Simulation summary

Formula  Symmetry  Case  Theory  Remark  Result
CaPb4TeSe4  I4/m  -  SG4  doubtful: it includes the strain energy of another functional's geometry  formation energy -0.74 eV per atom
tetragonal Fe4 Ti3 Zr1  P4/mmm, No. 123  neutral Ti-on-Zr antisite, relative to the pure elements, supercell of 32 atoms  GGA-PBEsol  -  formation energy -0.69 eV
trigonal C2 F3 Sc4  P-3m1, No. 164  two-dimensional (2D) nanosheet, thickness 1 layer  LDA  -  density of states within about 0.2 eV of the Fermi level 0.332 states/eV per atom
tetragonal aluminum monoxide  I4/mmm, No. 139  -  GGA-PBEsol  -  volume 12.8 Å³ per atom
Mg3Ag2Ga9  C2/m  (010) surface, 9.6 Å film  r²SCAN  -  mean distance to the nearest neighbour 2.709 Å; distance between the film's outermost nuclei 8.710 Å; shortest distance between two atoms 2.585 Å
Li4BaAs2  R-3m  (10-11) surface, 11.4 Å film  HISS  -  electron affinity 1.63 eV
orthorhombic Ga1 Ge1 La1 Zn2  Imm2, No. 44  -  GGA-PBEsol  -  density of states within about 0.2 eV of the Fermi level 0.283 states/eV per atom; shear modulus (Hill average) 41.13 GPa; Young's modulus (Hill average) 105.5 GPa; Poisson's ratio (Hill average) 0.283; longitudinal speed of sound in a polycrystal 4.348 km/s; transverse speed of sound in a polycrystal 2.393 km/s
O1-nickel dioxide  -  In at the Ni position, on 1 of 9 sublattice sites  rVV10  -  net spin moment of the cell 1 μB; largest spin moment on one atom 0.136 μB